Calculated properties

Crystal & Space group & Case & Functional & Energy of formation [eV] \\
\hline
Ti2InN & R3m & neutral H interstitial, 28-atom cell, from the pure elements & r²SCAN+SOC & -0.14 \\